Calculated properties

A (100)-oriented surface of Ag₂PdO₂ (Immm, no. 71) (10.7 Å thick) was studied in DFT-PBEsol (remark: doubtful: it includes the strain energy of another functional's geometry), where its surface energy equals 1.34 J/m2.